DFT results

r2SCAN gives AlFe₂ in Cmcm a number of electrons in occupied 3d states per Fe atom of 6.8, a barycentre of the filled part of the Fe 3d band referenced to the Fermi energy of -2.77 eV, a number of electrons in occupied 3p states per Al atom of 2.6 and a barycentre of the filled part of the Al 3p band referenced to the Fermi energy of -3.98 eV.
r2SCAN gives F₆InNb in R3̄m a number of electrons in occupied 2p states per F atom of 5.5 and a DOS-weighted average of E − E_VBM over occupied F 2p states of -4.17 eV.
r2SCAN predicts that CuYZr in P4/nmm has a number of electrons in occupied 4d states per Y atom of 2.1, a barycentre of the filled part of the Y 4d band referenced to the Fermi energy of -1.33 eV, a number of electrons in occupied 4d states per Zr atom of 3.2, a barycentre of the filled part of the Zr 4d band referenced to the Fermi energy of -1.59 eV, a number of electrons in occupied 3d states per Cu atom of 9.6 and a barycentre of the filled part of the Cu 3d band referenced to the Fermi energy of -3.50 eV.
r2SCAN gives C₃Cr₄Ni₃Sc₂ in C2/c a number of electrons in occupied 3d states per Sc atom of 1.9, a barycentre of the filled part of the Sc 3d band referenced to the Fermi energy of -2.70 eV, a number of electrons in occupied 3d states per Cr atom of 5.1, a barycentre of the filled part of the Cr 3d band referenced to the Fermi energy of -2.57 eV, a number of electrons in occupied 3d states per Ni atom of 8.8 and a barycentre of the filled part of the Ni 3d band referenced to the Fermi energy of -2.10 eV.
r2SCAN gives N₂OTaY in Pnma a number of electrons in occupied 4d states per Y atom of 1.3, a DOS-weighted average of E − E_VBM over occupied Y 4d states of -3.25 eV, a number of electrons in occupied 5d states per Ta atom of 2.5, a DOS-weighted average of E − E_VBM over occupied Ta 5d states of -4.10 eV, a number of electrons in occupied 2p states per O atom of 4.9 and a DOS-weighted average of E − E_VBM over occupied O 2p states of -4.76 eV.
r2SCAN predicts that YScPt4Si2 in Amm2 has a number of electrons in occupied 3p states per Si atom of 2.9 and a barycentre of the filled part of the Si 3p band referenced to the Fermi energy of -4.63 eV.
r2SCAN+rVV10 gives Ca₄Se₅Y in I4/mmm a number of electrons in occupied 4d states per Y atom of 2.1, a number of electrons in occupied 4p states per Se atom of 5.2 and a barycentre of the filled part of the Se 4p band referenced to the Fermi energy of -4.37 eV.
r2SCAN gives Au₆Ba₁₂Pd in R3̄ a number of electrons in occupied 5p states per Ba atom of 6.0, a barycentre of the filled part of the Ba 5p band referenced to the Fermi energy of -14.62 eV, a number of electrons in occupied 4d states per Pd atom of 9.7, a barycentre of the filled part of the Pd 4d band referenced to the Fermi energy of -3.31 eV, a number of electrons in occupied 5d states per Au atom of 9.8 and a barycentre of the filled part of the Au 5d band referenced to the Fermi energy of -4.83 eV.
r2SCAN predicts that YAlTeO6 in P-31c has a number of electrons in occupied 5p states per Te atom of 1.3, a DOS-weighted average of E − E_VBM over occupied Te 5p states of -4.97 eV, a number of electrons in occupied 2p states per O atom of 5.0 and a DOS-weighted average of E − E_VBM over occupied O 2p states of -2.09 eV.
r2SCAN gives Pd₄Sn₁₂Y in Im3̄ a number of electrons in occupied 4d states per Y atom of 2.0, a barycentre of the filled part of the Y 4d band referenced to the Fermi energy of -2.08 eV, a number of electrons in occupied 4d states per Pd atom of 9.3, a barycentre of the filled part of the Pd 4d band referenced to the Fermi energy of -3.77 eV, a number of electrons in occupied 5s states per Sn atom of 1.5 and a barycentre of the filled part of the Sn 5s band referenced to the Fermi energy of -7.09 eV.
r2SCAN predicts that Ge₂IrU in Immm has a number of electrons in occupied 6d states per U atom of 2.7, a barycentre of the filled part of the U 6d band referenced to the Fermi energy of -3.40 eV, a number of electrons in occupied 5f states per U atom of 3.0, a barycentre of the filled part of the U 5f band referenced to the Fermi energy of -0.74 eV, a number of electrons in occupied 5d states per Ir atom of 7.9 and a barycentre of the filled part of the Ir 5d band referenced to the Fermi energy of -3.34 eV.
r2SCAN+rVV10 gives In10IrS10 in Pbam a number of electrons in occupied 5s states per In atom of 1.1, a barycentre of the filled part of the In 5s band referenced to the Fermi energy of -5.10 eV, a number of electrons in occupied 5p states per In atom of 1.5, a number of electrons in occupied 5d states per Ir atom of 8.1, a barycentre of the filled part of the Ir 5d band referenced to the Fermi energy of -1.95 eV and a number of electrons in occupied 3p states per S atom of 4.6.